Crystal & Symmetry & System & Theory & Remark & Result \\
\hline
tetragonal Sn$_{2}$AlCuP$_{4}$ & I-42m, no. 121 & - & DD-r²SCANH with spin-orbit coupling & - & calculated band gap 1.1 eV \\
tetragonal Th$_{2}$SrN$_{2}$F$_{4}$ & I4/mmm, no. 139 & temperature: 300 & GGA-PBEsol & - & share of the heat-carrying phonons' scattering that is by four-phonon collisions at 300 K by the Boltzmann equation in PBEsol 8 %; free path beyond which half of the heat is carried at 300 K by the Boltzmann equation in PBEsol 17.6 nm \\
ThRu3C & Pm-3m & - & r2SCAN meta-GGA & - & shear modulus 111 GPa; Young's modulus 288 GPa \\
cubic Al$_{3}$Pd$_{4}$Mg & Im-3m, no. 229 & - & r2SCAN meta-GGA & - & density 7.61 g/cm³; energy above competing phases 16 meV/atom; cohesive energy 4.48 eV/atom; states at Fermi level 0.31 per eV per atom \\
monoclinic B$_{2}$S$_{2}$O$_{9}$ & C2, no. 5 & - & r²SCAN+rVV10 & without LO-TO splitting & highest zone-center phonon frequency 1447 cm-1 \\
orthorhombic CaLiAs & Pnma, no. 62 & - & optB86b-vdW & - & formation energy -1.1 eV/atom \\
monoclinic ThTe$_{2}$I$_{2}$ & C2/m, no. 12 & - & r²SCAN+rVV10 & - & net magnetic moment 0.0 μB/atom \\
rhombohedral Sc$_{2}$Se$_{2}$S & R-3m, no. 166 & - & r²SCAN+rVV10 & - & volume 23 Å³/atom \\
orthorhombic lithium cadmium vanadate & Cmcm, no. 63 & - & r2SCAN meta-GGA & - & net magnetic moment 0.0 μB/atom \\
tetragonal Be$_{2}$Pt & I4/mmm, no. 139 & - & GGA-PBE & - & volume 11 Å³/atom \\
orthorhombic zinc metaborate & Ibam, no. 72 & - & r²SCAN+rVV10 & - & volume 10 Å³/atom \\
BaSb4Te3 & P4/mmm & - & GGA-PBEsol & - & net magnetic moment 0.0 μB/atom \\
monoclinic HoCO$_{2}$N & Cc, no. 9 & - & r2SCAN meta-GGA & 4f moments left out & net magnetic moment 0.0 μB/atom \\
BaMgIn3 & I-4m2 & - & GGA-PBEsol & - & net magnetic moment 0.0 μB/atom \\
KHTe & R3m & - & r²SCAN+rVV10 & - & calculated band gap 2.9 eV \\
tetragonal NiTiK$_{2}$As$_{2}$ & P-4m2, no. 115 & - & r²SCAN+rVV10 & - & net magnetic moment 0.0 μB/atom \\